Simulation summary

When an O dopant on a C site in 2H-SiC [No. 186] (1 of 18 replaced) is calculated with DFT-r2SCAN, the median optical transition energy E_med is 7.009 eV.